Relaxed structures from a DFT study of the Si adatom on Si-terminated C11b WSi2(112)

They can include metastable forms and reference structures, such as a clean host or a free molecule. Learned potentials proposed many of the starting structures, and made any amorphous part.

A slab (Si81W32), relaxed in r2SCAN with the first 48 atoms held:
113
Lattice="9.029 -9.0832 0 9.029 9.0832 0 0 0 24" pbc="T T F"
Si 7.861 -6.812 6.5
Si 3.346 -2.271 6.5
Si 7.861 -2.271 6.5
Si 12.375 -2.271 6.5
Si 3.346 2.271 6.5
Si 7.861 2.271 6.5
Si 12.375 2.271 6.5
Si 7.861 6.812 6.5
Si 6.716 -4.542 7.166
Si 11.231 -4.542 7.166
Si 2.202 0 7.166
Si 6.716 0 7.166
Si 11.231 0 7.166
Si 15.745 0 7.166
Si 6.716 4.542 7.166
Si 11.231 4.542 7.166
W 10.117 -6.812 7.814
W 5.602 -2.271 7.814
W 10.117 -2.271 7.814
W 14.631 -2.271 7.814
W 5.602 2.271 7.814
W 10.117 2.271 7.814
W 14.631 2.271 7.814
W 10.117 6.812 7.814
Si 9.003 -4.542 8.463
Si 13.518 -4.542 8.463
Si 4.489 0 8.463
Si 9.003 0 8.463
Si 13.518 0 8.463
Si 18.032 0 8.463
Si 9.003 4.542 8.463
Si 13.518 4.542 8.463
Si 7.859 -6.812 9.129
Si 3.344 -2.271 9.129
Si 7.859 -2.271 9.129
Si 12.373 -2.271 9.129
Si 3.344 2.271 9.129
Si 7.859 2.271 9.129
Si 12.373 2.271 9.129
Si 7.859 6.812 9.129
W 6.745 -4.542 9.777
W 11.259 -4.542 9.777
W 2.23 0 9.777
W 6.745 0 9.777
W 11.259 0 9.777
W 15.774 0 9.777
W 6.745 4.542 9.777
W 11.259 4.542 9.777
Si 10.125 -6.816 10.402
Si 5.613 -2.27 10.429
Si 10.128 -2.273 10.425
Si 14.641 -2.28 10.428
Si 5.613 2.268 10.428
Si 10.124 2.269 10.421
Si 14.642 2.269 10.418
Si 10.127 6.811 10.424
Si 8.994 -4.532 11.093
Si 13.505 -4.541 11.106
Si 4.477 0 11.095
Si 8.992 0.003 11.096
Si 13.508 -0.001 11.096
Si 18.023 -0.012 11.09
Si 8.994 4.54 11.098
Si 13.508 4.545 11.101
W 7.87 -2.266 11.743
W 12.384 -2.267 11.747
W 7.867 2.275 11.746
W 12.387 2.27 11.749
W 7.863 6.8 11.736
W 7.874 -6.805 11.779
W 3.351 -2.278 11.759
W 3.347 2.271 11.75
Si 11.237 -0.001 12.343
Si 15.76 -0.023 12.342
Si 11.239 4.543 12.348
Si 6.73 -4.546 12.356
Si 11.24 -4.544 12.355
Si 2.216 0.009 12.363
Si 6.721 -0.005 12.35
Si 6.718 4.533 12.351
Si 10.147 -6.797 13.068
Si 5.655 -2.251 13.222
Si 14.675 -2.264 13.219
Si 10.159 -2.249 13.202
Si 5.645 2.287 13.224
Si 10.154 2.275 13.203
Si 14.654 2.294 13.17
Si 10.149 6.806 13.196
W 8.963 -4.518 13.639
W 4.453 -0.002 13.642
W 18 -0.004 13.613
W 13.46 -4.554 13.666
W 8.963 0.002 13.655
W 13.473 0.005 13.653
W 8.965 4.547 13.656
W 13.479 4.53 13.661
Si 3.411 -2.318 14.346
Si 7.908 -2.218 14.338
Si 12.435 -2.211 14.341
Si 7.899 2.324 14.345
Si 12.406 2.276 14.337
Si 7.905 6.869 14.341
Si 3.367 2.25 14.353
Si 7.983 -6.769 14.471
Si 6.646 -4.233 14.827
Si 11.141 -4.167 14.825
Si 11.152 0.159 14.823
Si 6.622 0.304 14.823
Si 15.661 0.352 14.782
Si 11.157 4.434 14.83
Si 6.623 4.838 14.819
Si 2.16 -0.346 14.866
Si 10.153 -7.349 15.559
